First-principles data

Compound, Functional, Remark, Titanium-carbon distance in the activated complex (bond being broken) [Å], C···H distance in the TS geometry (bond making) [Å], "Magnitude of the imaginary vibrational wavenumber at the saddle point, slab kept rigid [cm^-1]", "Q_ads^TS (Bader, net) [e]", Change in forward activation energy on including zero-point energy [eV]
elementary step Ti(C2H5)Br3* + H* ⟶ TiBr3* + C2H6* on Al-terminated γ-phase TiAl(110), rev-vdW-DF2, a much lower path may exist, 2.28, 1.65, 523, -1.57, -0.03